{"formula": "oxygen vacancy with 2 incorporated hydrogen atoms near the interface of amorphous Al2O3 on amorphous SiO2", "case": "0.5 Å into the amorphous SiO2 from interface 1", "xc": "r²SCAN", "remark": "one site in one model; one charge is only metastable; includes a wider rearrangement of the stack; the same calculation in HSE06 missed its lab check", "(0/-1) charge transition level above the VBM of amorphous Al2O3 [eV]": 4.83}
{"formula": "N substituting for O near the a-Al2O3/a-InGa3Zn2O8 interface", "case": "1.1 Å into the amorphous InGa3Zn2O8 from interface 1, at a site bonded to 2 Ga + 1 In", "xc": "HSE06", "remark": "one site in one model; a metastable level; the glass itself may hold the carrier; includes a wider rearrangement of the stack; not converged with the cell's size; this method missed its lab check", "(+1/0) charge transition level above the VBM of amorphous Al2O3 [eV]": 2.17, "(+1/0) charge transition level below the CBM of amorphous Al2O3 [eV]": 3.27}